Computed values

Compound	Space group	Theory	dip position in the reflection spectrum [nm]	Reflectance R(λ_dip) [%]
NbVFe	Imma	DFT (r2SCAN)	410	55
La2RhIrAs2O2	P-4m2	DFT (r2SCAN)	700	29
SrLaMg10	Pmmm	DFT (r2SCAN)	580	67
NbPSe	Immm	DFT (r2SCAN)	700	43
Mg4In2Ga5	P2/m	DFT (r2SCAN)	400	75
Li2CuSn	F-43m	DFT (r2SCAN)	530	3
Hf2Se3	C2/c	DFT (r2SCAN)	540	20
Mg4PdAg	P4/mmm	DFT (r2SCAN)	690	62
YB2C2	I4/mcm	DFT (r2SCAN)	560	21
ZnIn3	R-3m	DFT (r2SCAN)	690	77
LaPd5Sn	P4/mmm	DFT (r2SCAN)	400	40
TbAu2Al2	P4/nmm	DFT (r2SCAN)	410	39
LiIr	P-6m2	DFT (r2SCAN)	660	39
ScTiRh	P4/nmm	DFT (r2SCAN)	720	57
Sc3Ni2	P-3m1	DFT (r2SCAN)	480	38
SrLa4Te5	C2/m	r2SCAN+rVV10	500	11
Sc5Pd6In	Immm	DFT (r2SCAN)	410	27
Sr2Au3P	Pmm2	DFT (r2SCAN)	560	34
Mg2NiIn	P4/mmm	DFT (r2SCAN)	530	62
Ba2Zn3Ge5	Ibam	DFT (r2SCAN)	540	51
B2 InTe	-	r2SCAN+rVV10	540	27
BaNiPdSb2	I-4m2	DFT (r2SCAN)	400	29
Tl2Ni2O5	P4/mmm	r2SCAN+U	530	18
TiWRe	Cmcm	DFT (r2SCAN)	400	52
Sr2Al3Ge	Pmm2	DFT (r2SCAN)	480	40
Ba2Pd3P	Pmm2	DFT (r2SCAN)	660	42
Bi3OTe3	P63/m	r2SCAN+rVV10	660	55
SrScMg2	P4/mmm	DFT (r2SCAN)	600	49
TaNb3Mo8	Immm	DFT (r2SCAN)	550	55
Sc4Sb2O	I4/mmm	DFT (r2SCAN)	570	28
Sc3Zn2Al4	C2/m	DFT (r2SCAN)	440	42
HfGa2	I41/amd	DFT (r2SCAN)	620	53